Calculated properties

GaInO4Zn (R3m), substitutional Pb impurity at the In site (Pb_In), ordered host, 1×10²⁰ defects per cm³ in charge state +1, excluding free-carrier scattering by PBEsol (partly with r²SCAN force constants) + T-matrix and Boltzmann transport (remark: the same calculation in r2SCAN missed its lab check on dopants that give free carriers; the defect's scattering is probably a little low; the real, disordered material conducts heat much less well) → phonon thermal conductivity normal to the c-axis at 300 K 22.5 W m⁻¹ K⁻¹, lattice contribution to the thermal conductivity in the c direction at 300 K 15.1 W m⁻¹ K⁻¹